Calculated properties

Compound	Space group	Case	Functional	Result
Ga<sub>2</sub>Sn<sub>2</sub>S<sub>5</sub>	Pna2<sub>1</sub>	-	Boltzmann equation in r²SCAN	wave-like tunneling fraction of the lattice thermal conductivity at 300 K from the Boltzmann transport equation with r2SCAN 13.87 %; mean relative phonon linewidth at 300 K (r2SCAN) 2.2 %
BaGe<sub>2</sub>P<sub>2</sub>	P4<sub>2</sub>mc	-	r²SCAN	net spin moment 0.00 μB/atom
BaLu<sub>2</sub>O<sub>4</sub>	Pnma	-	r²SCAN0	optical dielectric constant 3.72; wavenumber of the lowest optical phonon at the Γ point 53 cm-1; highest optical phonon frequency for q → 0 including the nonanalytic term 600 cm-1
YCu<sub>9</sub>Ga<sub>2</sub>	I4<sub>1</sub>/amd	-	r²SCAN	room-temperature resistivity 29.1 μΩ·cm
SrPdIn4	Cmcm	-	r²SCAN with the coupling to phonons	electronic heat capacity coefficient calculated with r2SCAN, after any correction for spin-orbit interaction 7.23 mJ/(mol K²)
chalcopyrite lithium indium ditelluride	-	-	r²SCAN's bands fitted to HSE06's (with spin-orbit coupling)	band gap used in the calculation (HSE06 with spin-orbit coupling) 1.98 eV
titanium monophosphide (TiP)	P6<sub>3</sub>/mmc	-	r²SCAN	net spin moment 0.00 μB/atom
Ho<sub>4</sub>S<sub>3</sub>	R-3m	(0001) slab	r²SCAN	E<sub>surf</sub> 1.11 J m-2
Sc<sub>3</sub>Zr<sub>2</sub>N<sub>4</sub>	C2/m	-	r²SCAN	mean atomic volume 13.1 Å³/atom
BaErAgS<sub>3</sub>	C2/m	(100) slab	r²SCAN	E<sub>surf</sub> 0.45 J m-2
Ta<sub>4</sub>CN	C2/m	-	r²SCAN	bulk modulus B<sub>0</sub> 281 GPa
GeSb3S6	R3	-	r²SCAN+rVV10	formation energy -0.21 eV per atom
LaHfSbO<sub>6</sub>	P312	-	r²SCAN, harmonic	lowest Γ-point optical phonon frequency (r2SCAN, negative if imaginary) 98 cm-1; max. phonon frequency at q = 0 (r2SCAN, without NAC) 660 cm-1; min. cell-doubling phonon freq. (r2SCAN, imaginary as negative) 25 cm-1; r²SCAN minimum phonon frequency (negative if imaginary, otherwise set to 0) 0 cm-1; maximum phonon frequency (r2SCAN) 683 cm-1; r²SCAN mean phonon frequency 347 cm-1
PbZrO<sub>4</sub>	P2/c	-	HSEsol	formation energy -2.22 eV per atom
KPd<sub>2</sub>Pb<sub>2</sub>	C2/m	-	r²SCAN	net spin moment 0.00 μB/atom
Li<sub>2</sub>NiO<sub>3</sub>	C2/m	temperature: 600, carriers: holes, doping: 19	AMSET, without screening, in r²SCAN+U with spin-orbit coupling	μ<sub>h</sub> (AMSET, 600 K) 1 cm² V⁻¹ s⁻¹; S (AMSET, p = 10¹⁹ cm⁻³, T = 600 K) 546 uV/K; p-type PF_max (AMSET, 600 K) 3.5 μW/(cm K²)